1. amorphous InGaZnO4 with 6.9 OH per nm², adsorbed product of the step O-Hf(NMe2)3* + H2O → O-Hf(NMe2)2(OH)* + HNMe2 (earlier: Hf(NMe2)4 binds at O-H and loses NMe2 as HNMe2), coverage 0.86 per nm²: r2SCAN on r2SCAN+rVV10 geometries (remark: one small patch, and a learned potential made the glass; the surface is metastable, as it has a lower form; the product may have lower forms) ΔVL on adsorption with respect to the adsorbate-free substrate -0.44 eV